DFT results

- Fe_5 cluster on TiN(111) with F at 100% of the next-layer N sites, unreacted with the surface: r2SCAN+rVV10 (remark: this method missed its lab check; a larger cell may hold a lower, longer shape; rests on an intact structure that is metastable against reacting with the surface; an idealized termination) relative energy of the upright or heaped isomer with respect to the flat-lying isomer -1.02 eV
- Mg6 cluster adsorbed on clean TaC(100), unreacted with the surface: RPBE (remark: the same calculation in r2SCAN+rVV10 missed its lab check; a larger cell may hold a lower, longer shape) relative energy of the upright or heaped isomer with respect to the flat-lying isomer 1.04 eV
- a 3-atom Ag cluster on Rh(111), unreacted with the surface: RPBE (remark: the same calculation in r2SCAN+rVV10 missed its lab check) relative energy of the upright or heaped isomer with respect to the flat-lying isomer 0.81 eV
- zinc cluster containing 5 atoms, supported on aluminum(111), unreacted with the surface: r2SCAN+rVV10 (remark: this method missed its lab check; a larger cell may hold a lower, longer shape) relative energy of the upright or heaped isomer with respect to the flat-lying isomer 0.40 eV
- niobium cluster containing 6 atoms, supported on titanium(0001), unreacted with the surface: RPBE (remark: the same calculation in r2SCAN+rVV10 missed its lab check; the slab's magnetism may be an artefact) relative energy of the upright or heaped isomer with respect to the flat-lying isomer -0.23 eV
- Cu_4 on H-terminated Si(100)-(2×1), one H per dimer atom, unreacted with the surface: rev-vdW-DF2 (remark: the same calculation in r2SCAN+rVV10 missed its lab check; an atom lies within the surface; rests on an intact structure that is metastable against reacting with the surface; the flat form isn't level) relative energy of the upright or heaped isomer with respect to the flat-lying isomer 0.12 eV
- a 6-atom Mn cluster on bare WC(0001), ending in W, unreacted with the surface: RPBE (remark: the same calculation in r2SCAN+rVV10 missed its lab check; a larger cell may hold a lower, longer shape; the heaped form may be barely stable, or a saddle) relative energy of the upright or heaped isomer with respect to the flat-lying isomer 0.77 eV
- Nb_4 cluster on α-cristobalite SiO2(101) with 4.9 single silanols per nm², unreacted with the surface: HSE06+D3(BJ)//r2SCAN+rVV10 (remark: the same calculation in r2SCAN+rVV10 missed its lab check; may include a change of the surface itself; rests on an intact structure that is metastable against reacting with the surface; a lower structure may have been missed; the heaped form may be barely stable, or a saddle) relative energy of the upright or heaped isomer with respect to the flat-lying isomer 0.65 eV